DFT results

MACE-MPA-0 (machine-learned potential) predicts that Pt3RhHf2 [#99] has a formation energy from the elements of -0.93 eV per atom.
PET-OMat-S (machine-learned potential) predicts that Ba2N2Br [#15] has a formation energy from the elements of -1.18 eV per atom.
MS1 predicts that MoYB4 [#191] has a formation energy from the elements of -0.48 eV per atom.
HSE06 predicts that CdNaAs [#187] (remark: doubtful: it includes the strain energy of another functional's geometry) has a formation energy from the elements of -0.34 eV per atom.
PBEsol gives Zn5S2SeTe2 [R3m] a formation energy from the elements of -0.57 eV per atom.
r2SCAN+SOC gives Lu3TeS2 [#164] a formation energy from the elements of -1.79 eV per atom.
PET-OMat-S (machine-learned potential) gives BiCsS2 [#166] a formation energy from the elements of -0.76 eV per atom.
PBEsol+D3(BJ) gives Au2P2TeSe3 [P1] (remark: doubtful: it includes the strain energy of another functional's geometry) a formation energy from the elements of 0.09 eV per atom.